Calculations on atomic O on O-precovered Ru(101̄5) (5.9 O/nm²) (1.69 nm² cell) with rev-vdW-DF2 (remark: this method missed its lab check on clean surfaces; the search may have missed a lower arrangement of the layer; the clean surface's cell may differ in width) yield a ΔE_ads relative to the clean surface (positive = weaker adsorption) of 0.78 eV.

Calculations on adsorbed NH₃ on Mo(110) with preadsorbed C₆H₆ at 1.7 per nm² (1.75 nm² cell) with optB88-vdW//rev-vdW-DF2 (remark: the same calculation in rev-vdW-DF2 missed its lab check on clean surfaces; the clean surface's cell may differ in width) yield a ΔE_ads relative to the clean surface (positive = weaker adsorption) of 0.26 eV.